{"formula": "Y3FeGa5", "sg": "No. 189", "xc": "HSE06 hybrid DFT", "remark": "doubtful", "formation energy per atom [eV atom⁻¹]": -0.61}
{"formula": "Zn3SnSeTe3", "sg": "R3m", "xc": "MACE-MPA-0 (machine-learned potential)", "formation energy per atom [eV atom⁻¹]": -0.27}